DFT results

Calculations on a sheet of GeSb2Se4 with r2SCAN (remark: doubtful) yield an electron affinity of 4.66 eV.
With HSE03, we obtain for the (11$\bar{2}$0) facet of CuLiHBr in R3m (film 7.5 angstroms in thickness) an electron affinity of 2.36 eV.
Calculations on the (11$\bar{2}$0) facet of ordered AlP$_{0.5}$Sb$_{0.5}$ in R3m (film 8.2 angstroms in thickness) with PBEsol yield an electron affinity of 4.33 eV.
With LDA, we obtain for the (010) facet of Al$_5$PAs$_3$Sb in Cm (film 6.1 angstroms in thickness) an electron affinity of 5.10 eV.
Calculations on the (11$\bar{2}$0) facet of NaCs$_2$Br$_3$ in P$\bar{3}$m1 (film 9.5 angstroms in thickness) with HSE06@PBE yield an electron affinity of 1.41 eV.
In experiments on HfO2 (phase not stated), the electron affinity is 2.7 eV. Calculations on the (100) facet of HfO$_2$ in P4$_2$/nmc (film 7.1 angstroms in thickness) with revPBE yield an electron affinity of 1.72 eV.
With PBE+D3(BJ), we obtain for a 2D form of CdI2-type MgI$_2$ (1L) an electron affinity of 2.69 eV.
With PBEsol, we obtain for the (11$\bar{2}$0) facet of Zn$_3$Cd$_2$S$_3$Se$_2$ in R3m (film 3.9 angstroms in thickness) an electron affinity of 3.43 eV.
With r2SCAN, we obtain for a (001) film of GeO2 (about 11 Å thick) an electron affinity of 5.94 eV.
Experiment gives BeO (P63mc) an electron affinity of 1.5 eV. Calculations on the (10-10) surface of wurtzite BeO in P63mc (4.7 Å film) with HSE06@PBE yield an electron affinity of 1.19 eV.
Calculations on a neutral vacant Ga site in a sheet of GaSe (biaxial strain ε$_∥$ = +2%, cell size 36 atoms) with HSE06 yield an electron affinity of 5.91 eV.
With r2SCAN, we obtain for the (11$\bar{2}$0) facet of Pt$_2$Ti$_2$GeSi in R3m (film 10.4 angstroms in thickness) an electron affinity of 4.12 eV.
Calculations on the (11$\bar{2}$0) facet of Ga$_2$In$_3$P$_2$As$_3$ in R3m (film 8.4 angstroms in thickness) with PBE yield an electron affinity of 3.98 eV.
With LDA, we obtain for the (010) facet of ZnCdSb$_3$I in Cc (film 15.0 angstroms in thickness) an electron affinity of 4.58 eV.
With LDA, we obtain for the (010) surface of In2GaAl2As5 in Cm (8.3 Å film) an electron affinity of 4.26 eV.
Calculations on a 2D form of Bi$_2$MnTe$_4$ in R$\bar{3}$m (2 layers thick) with LAK yield an electron affinity of 3.77 eV.
Calculations on the (010) facet of NbTaO$_5$ in Cm (film 3.9 angstroms in thickness) with PBE0@PBE yield an electron affinity of 2.96 eV.
In the lab, AlN (wurtzite, P63mc) shows an electron affinity of 1.9 eV (298 K). With r2SCAN, we obtain for the (110) facet of cubic AlN in F$\bar{4}$3m (film 10.8 angstroms in thickness) an electron affinity of 2.63 eV.
Calculations on the (100) facet of ordered ZnS$_{0.8}$Se$_{0.2}$ in Imm2 (film 3.8 angstroms in thickness) with LDA yield an electron affinity of 3.31 eV.
Calculations on the (100) facet of Ge$_5$Si in Imm2 (H-terminated 8.0 Å slab) with LAK yield an electron affinity of 2.98 eV.
Calculations on a 2D form of GaInSeTe in P3m1 (2 layers thick) with HSE06 (remark: doubtful) yield an electron affinity of 3.96 eV.
With PBE, we obtain for the (11$\bar{2}$0) facet of Mg$_2$PBr in R3m (film 8.5 angstroms in thickness) an electron affinity of 4.03 eV.
Calculations on a sheet of SnGeS2Se2 in Pm (3 layers) with revPBE+D3(BJ) (remark: doubtful) yield an electron affinity of 5.33 eV.
With HSE06@PBE, we obtain for the (10$\bar{1}$0) facet of ordered Mg$_{0.5}$Zn$_{0.5}$O in R$\bar{3}$m (film 5.2 angstroms in thickness) an electron affinity of 3.13 eV.
Calculations on a 2D form of ScGe$_2$SbSe$_5$ with r2SCAN (remark: doubtful) yield an electron affinity of 5.55 eV.
In the lab, InN (P63mc) shows an electron affinity of 5.8 eV (approximate value). Calculations on the (11$\bar{2}$0) facet of wurtzite InN in P6$_3$mc (film 3.5 angstroms in thickness) with PBEsol yield an electron affinity of 4.45 eV.
With WC, we obtain for the (10$\bar{1}$0) facet of wurtzite MgTe (film 8.0 angstroms in thickness) an electron affinity of 3.44 eV.
Calculations on a sheet of Al2SeS with revPBE+D3(BJ) (remark: doubtful) yield an electron affinity of 3.76 eV.
With PBEsol, we obtain for a 2D form of InCl an electron affinity of 2.57 eV.
Calculations on the (10$\bar{1}$0) facet of YF$_3$ in P$\bar{3}$m1 (film 17.0 angstroms in thickness) with AM05 (remark: doubtful) yield an electron affinity of 3.29 eV.
Calculations on a sheet of W3MoS8 in Cm (2 layers) with PBE0@PBE (remark: doubtful) yield an electron affinity of 3.29 eV.
As measured, TiSrO3 (Pm-3m) has an electron affinity of 3.9 eV. With PBE, we obtain for the (100) facet of antiferrodistortive TiSrO$_3$ (film 11.1 angstroms in thickness) an electron affinity of 3.66 eV.